| formula | case | functional | result |
|---|---|---|---|
| the product complex of the gas-phase ligand exchange Cu(dmap)2 + AlH3 → CuH(dmap) + AlH2(dmap) | doublet; dmap: 1-dimethylamino-2-propoxide | ωB97X-D3(BJ) | S_rel (298 K, 1 bar, separated reactants as zero) -164.0 J/(mol K); additional inter-reactant Cu–Al bond distance 2.60 Å; Cu–Al Mayer BO (additional inter-reactant bond) 0.21; additional inter-reactant Cu–H bond distance 1.68 Å; Cu–H Mayer BO (additional inter-reactant bond) 0.47; additional inter-reactant O–Al bond distance 1.85 Å |
| an intermediate of the gas-phase ligand exchange TaF5 + BH3 → TaHF4 + BH2F | singlet, with both the old and the new bonds | ωB97X-D3(BJ) | S_rel (298 K, 1 bar, separated reactants as zero) -140.7 J/(mol K); additional inter-reactant Ta–B bond distance 2.61 Å; Ta–B Mayer BO (additional inter-reactant bond) 0.20; total Hirshfeld charge of the reactant 1 fragment 0.11 e |
| product complex of the gas-phase silylation Mo(CH2CHCH2)Cp(CO)2 + SiH4 → Mo(CH2CHCH2)(SiH3)(CO)2 + CpH | singlet | ωB97X-D3(BJ) | S_rel (298 K, 1 bar, separated reactants as zero) -161.1 J/(mol K); additional inter-reactant C–Si bond distance 2.41 Å; C–Si Mayer BO (additional inter-reactant bond) 0.38; total Hirshfeld charge of the reactant 1 fragment 0.10 e |
| product adduct of the vapor-phase abstraction step IrF6 + CH3 → IrF5 + CH3F | triplet | ωB97X-D3(BJ) | S_rel (298 K, 1 bar, separated reactants as zero) -107.4 J/(mol K); total Hirshfeld charge of the reactant 1 fragment -0.29 e; net spin population on the first reactant fragment 2.00 |
| an intermediate of the gas-phase ligand exchange AlF3 + AlCl3 → AlClF2 + AlCl2F | singlet, with both the old and the new bonds | ωB97X-D3(BJ) | S_rel (298 K, 1 bar, separated reactants as zero) -157.2 J/(mol K); total Hirshfeld charge of the reactant 1 fragment -0.09 e |
| product adduct of the vapor-phase abstraction step TiF4 + SiH3 → TiF3 + SiH3F | doublet | ωB97X-D3(BJ) | S_rel (298 K, 1 bar, separated reactants as zero) -120.6 J/(mol K); total Hirshfeld charge of the reactant 1 fragment -0.27 e; net spin population on the first reactant fragment 0.99 |
| precursor complex in the gas-phase ligand metathesis of InCl3 with SiH2Cl2 giving InHCl2 and SiHCl3 | singlet | ωB97X-D3(BJ) | S_rel (298 K, 1 bar, separated reactants as zero) -143.9 J/(mol K); additional inter-reactant In–Cl bond distance 2.69 Å; In–Cl Mayer BO (additional inter-reactant bond) 0.29; total Hirshfeld charge of the reactant 1 fragment -0.20 e |
| complexed product pair [AlH(CH3)2···Si(CH3)(NH2)3] from the reaction of Al(CH3)3 with SiH(NH2)3 in the gas phase | singlet; second reactant: a molecular model of a hydride on nitride; surface modeled: silicon nitride | ωB97X-D3(BJ) | S_rel (298 K, 1 bar, separated reactants as zero) -180.7 J/(mol K); additional inter-reactant Al–N bond distance 2.05 Å; Al–N Mayer BO (additional inter-reactant bond) 0.52; total Hirshfeld charge of the reactant 1 fragment -0.16 e |
| product complex (PC) for ZrF4 + HI → ZrF3I + HF (protolysis, gas phase) | singlet | ωB97X-D3(BJ) | S_rel (298 K, 1 bar, separated reactants as zero) -114.7 J/(mol K); total Hirshfeld charge of the reactant 1 fragment -0.06 e |
| intermediate of the gas-phase reaction Al(CH3)3 + Si(OH)3(Si(OH)3) → Al(Si(OH)3)(CH3)2 + Si(OH)3(CH3) | singlet, whose only reacting bonds are the old Si-Si and the new Si-C; second reactant: a molecular model of an oxygen vacancy, which is an Si-Si bond; surface modeled: silica | ωB97X-D3(BJ) | S_rel (298 K, 1 bar, separated reactants as zero) -206.2 J/(mol K); r(Al-O) for the shorter additional inter-reactant bond 1.86 Å; Al-O Mayer bond index for the shorter of the additional bonds between the reactant fragments 0.66; d(Al–O) of the longer extra bond linking the two reactants 1.88 Å; bond order (Mayer) of the longer extra aluminum–oxygen bond joining the two reactants 0.64; total Hirshfeld charge of the reactant 1 fragment 0.01 e |
| an intermediate of the gas-phase ligand exchange MoOCl4 + AlH3 → MoH(O)Cl3 + AlH2Cl | singlet, with both the old and the new bonds | ωB97X-D3(BJ) (ωB97X-V for some structures) | S_rel (298 K, 1 bar, separated reactants as zero) -129.9 J/(mol K) |
| intermediate local minimum on the PES of the gas-phase insertion MoO2I2 + SiF2 → MoO2(SiF2I)I | singlet, with both the old and the new bonds | ωB97X-D3(BJ) | S_rel (298 K, 1 bar, separated reactants as zero) -168.0 J/(mol K); total Hirshfeld charge of the reactant 1 fragment -0.05 e |
| the reactant complex of the gas-phase reaction SiCl3(CH2CH2CH3) + Si(NH2)(OSiH3)3 → SiCl2(NH2)(CH2CH2CH3) + SiCl(OSiH3)3 | singlet; second reactant: a molecular model of an amino group on oxide; surface modeled: silicon oxynitride | ωB97X-D3(BJ) | S_rel (298 K, 1 bar, separated reactants as zero) -193.5 J/(mol K); total Hirshfeld charge of the reactant 1 fragment 0.07 e |
| intermediate in the gas-phase exchange of ligands between MoF5 and Al(CH3)3 to give Mo(CH3)F4 and Al(CH3)2F | doublet, with both the old and the new bonds, off the path | ωB97X-D3(BJ) | S_rel (298 K, 1 bar, separated reactants as zero) -182.1 J/(mol K); total Hirshfeld charge of the reactant 1 fragment -0.23 e; net spin population on the first reactant fragment 1.00 |
| post-reactive complex for MoCl5 + Al(CH3)3 → Mo(CH3)Cl4 + Al(CH3)2Cl (ligand exchange, gas phase) | doublet | ωB97X-D3(BJ) | S_rel (298 K, 1 bar, separated reactants as zero) -186.5 J/(mol K); additional inter-reactant Cl–Al bond distance 2.33 Å; Cl–Al Mayer BO (additional inter-reactant bond) 0.55; total Hirshfeld charge of the reactant 1 fragment 0.02 e; net spin population on the first reactant fragment 1.03 |
| intermediate of the gas-phase protolysis Ru(EtCp)(dmpd) + HI → Ru(EtCp)I + Hdmpd | singlet, whose only reacting bonds are the old Ru-C and the new H-C; Hdmpd: 2,4-dimethyl-1,3-pentadiene, dmpd: 2,4-dimethylpentadienyl | ωB97X-D3(BJ) | S_rel (298 K, 1 bar, separated reactants as zero) -149.8 J/(mol K); additional inter-reactant Ru–H bond distance 1.83 Å; Ru–H Mayer BO (additional inter-reactant bond) 0.25; total Hirshfeld charge of the reactant 1 fragment 0.61 e |
| reactant complex of the gas-phase oxidative addition Rh(MeCp) + HI → RhH(MeCp)I | triplet | ωB97X-D3(BJ) | S_rel (298 K, 1 bar, separated reactants as zero) -120.6 J/(mol K); total Hirshfeld charge of the reactant 1 fragment -0.14 e; net spin population on the first reactant fragment 1.92 |
| intermediate in the gas-phase exchange of ligands between AlF3 and AlI3 to give AlF2I and AlFI2 | singlet, with both the old and the new bonds | ωB97X-D3(BJ) | S_rel (298 K, 1 bar, separated reactants as zero) -159.2 J/(mol K); total Hirshfeld charge of the reactant 1 fragment -0.15 e |
| post-reactive complex for TiBr4 + Zn(C2H5)2 → Ti(C2H5)Br3 + Zn(C2H5)Br (ligand exchange, gas phase) | singlet | ωB97X-D3(BJ) | S_rel (298 K, 1 bar, separated reactants as zero) -167.2 J/(mol K); additional inter-reactant Ti–C bond distance 2.51 Å; Ti–C Mayer BO (additional inter-reactant bond) 0.24; additional inter-reactant Ti–H bond distance 2.17 Å; Ti–H Mayer BO (additional inter-reactant bond) 0.16; additional inter-reactant Br–Zn bond distance 2.44 Å |
| TaBr5···SiH3 pre-reaction complex for gas-phase abstraction leading to TaBr4 + SiH3Br | doublet | ωB97X-D3(BJ) | S_rel (298 K, 1 bar, separated reactants as zero) -140.7 J/(mol K); additional inter-reactant Ta–Si bond distance 3.37 Å; Ta–Si Mayer BO (additional inter-reactant bond) 0.19; additional inter-reactant Ta–H bond distance 2.14 Å; Ta–H Mayer BO (additional inter-reactant bond) 0.22; total Hirshfeld charge of the reactant 1 fragment -0.07 e |
| precursor complex in the gas-phase ligand metathesis of SnCl2 with Zn(C2H5)2 giving Sn(C2H5)Cl and Zn(C2H5)Cl | singlet | ωB97X-D3(BJ) | S_rel (298 K, 1 bar, separated reactants as zero) -178.2 J/(mol K); additional inter-reactant Sn–C bond distance 3.03 Å; Sn–C Mayer BO (additional inter-reactant bond) 0.14; total Hirshfeld charge of the reactant 1 fragment 0.09 e |
| an intermediate of the gas-phase ligand exchange Ta(CH3)3Cl2 + AlH3 → TaH(CH3)2Cl2 + AlH2(CH3) | singlet, with both the old and the new bonds | ωB97X-D3(BJ) | S_rel (298 K, 1 bar, separated reactants as zero) -159.5 J/(mol K); additional inter-reactant Ta–Al bond distance 2.84 Å; Ta–Al Mayer BO (additional inter-reactant bond) 0.34; total Hirshfeld charge of the reactant 1 fragment 0.09 e |
| post-reactive complex for AlH(CH3)2 + BCl3 → AlH(CH3)Cl + BCl2CH3 (ligand exchange, gas phase) | singlet | ωB97X-D3(BJ) | S_rel (298 K, 1 bar, separated reactants as zero) -165.0 J/(mol K); additional inter-reactant Al–B bond distance 2.47 Å; Al–B Mayer BO (additional inter-reactant bond) 0.17; additional inter-reactant Al–Cl bond distance 2.20 Å; Al–Cl Mayer BO (additional inter-reactant bond) 0.79; additional inter-reactant H–B bond distance 1.27 Å |
| reactant complex of the gas-phase ligand exchange MoO2Cl2 + Al(N(CH3)2)3 → MoO2(N(CH3)2)Cl + Al(N(CH3)2)2Cl | singlet | ωB97X-D3(BJ) | S_rel (298 K, 1 bar, separated reactants as zero) -196.1 J/(mol K); additional inter-reactant O–Al bond distance 1.86 Å; O–Al Mayer BO (additional inter-reactant bond) 0.64; total Hirshfeld charge of the reactant 1 fragment -0.07 e |